Simulation summary

Task: estimate the HSE06 result for As hopping along Si¹⁺-Si²⁺-O at a thick rough Si(001)/SiO2 interface, model A (entry 16: Si-Si 2.37 Å, Si-O-Si 136°).
Answer: formation energy relative to the atom in crystalline Si 1.93 eV, energy change in the hop 1.37 eV and migration barrier 1.77 eV

Task: estimate the r²SCAN (our DFT code, free layers: 2, k points: 12, layers: 4) result for O/Al(111) at -2% strain.
Answer: O adsorption energy at 1/4 ML -4.50 eV, O adsorption energy from 1/4 to 1/2 ML -4.72 eV, change in work function at 1/4 ML -0.15 eV and upright O vibration at 1/4 ML 411 cm⁻¹

Task: estimate the r²SCAN (VASP, relaxed) result for the Si/amorphous Ti0.50Si0.50 interface (sample 15) with B in place of Si at site 4 of layer 2 (neighboring atoms: 1 Ti and 4 Si).
Answer: segregation energy from the bulk -0.251 eV, shift of the electron barrier 0.213 eV and volume added by the dopant -12.2 Å³

Task: estimate the LDA (SIESTA, on a learned potential's structure, single-ζ) result for a Σ3(112) grain boundary in Mo with S for its roomy atom and O for its tight atom, in a 2-fold cell.
Answer: specific resistance 1.184 fΩ m²